First-principles data

We ran r2SCAN+U on Li5WBr8 (Cmmm, No. 65) and found that its n-type DOS effective mass is 9.8 m_0, its electron effective density of states (Nc) at 300 K is 7.7e+20 cm⁻³, its energy distance to the next-lowest conduction band with the same spin orientation is 0.00 eV, its hole mass is 45 m_0, its m_dh* is 17 m_0 and its effective density of states in the valence band at 300 K is 1.7e+21 cm⁻³.
When defect chalcopyrite mercury gallium telluride is calculated with r2SCAN+rVV10, the mean Bader basin volume V_Bader of Hg is 28.8 Å³, the mean Bader basin volume V_Bader of Ga is 18.2 Å³ and the mean Bader basin volume V_Bader of Te is 39.4 Å³.
When Sc4Mg (I4/mmm, No. 139) is calculated with r²SCAN, the compression modulus is 53 GPa.
We ran r²SCAN on SrMg4Ir2 (P4_2/mnm, No. 136) and found that its n(Ir 5d) per atom summed over filled states is 8.9 and its occupied Ir 5d band center relative to the Fermi level is -1.82 eV.